DFT results

compound & symmetry & case & functional & surface energy [J/m²] \\
\hline
hexagonal ZnSc₂Ga₂O₇(10-10) slab & P6₃mc & - & r2SCAN meta-GGA & 1.2 \\
Nd2Ti2O7 & Fd-3m & (331) surface & r2SCAN meta-GGA & 1.1 \\
tetragonal NbRh(101) slab & P4/mmm & - & r2SCAN+rVV10 & 2.7 \\
tetragonal SrNiSn₃(100) slab & I4mm & spin polarisation off & GGA-PBE & 0.6 \\